Computed values

formula & functional & log10 k$_{fwd}$ (s⁻¹ per site, unit coverages) at 200 °C & log10 k$_{fwd}$ (s⁻¹ per site, unit coverages) at 300 °C & log10 k$_{fwd}$ (s⁻¹ per site, unit coverages) at 400 °C & log10 of the site-normalized backward rate constant in s⁻¹ at unit coverages, 300 °C \\
\hline
the reaction RuF5* + AlH3* → AlH3F* + RuF4* on Ru(0001) & harmonic transition-state theory on RPBE//rev-vdW-DF2 & 9.5 & 10.1 & 10.5 & -10.1 \\